| Crystal | System | Method | Interatomic distance of the newly created Si-Ge bond in the reaction product [Å] | Interatomic distance of the newly created Si-H bond in the reaction product [Å] |
|---|---|---|---|---|
| H-covered Ge(111) | reaction Si3H8(g) + H* → Si2H5* + SiH4(g) (exchange with a surface group; the molecule's Si atom gives one of its own H atoms to the leaving group, and takes the surface's) at a surface Ge atom, 1.25 nm² cell | r²SCAN+rVV10 | 2.39 | 1.49 |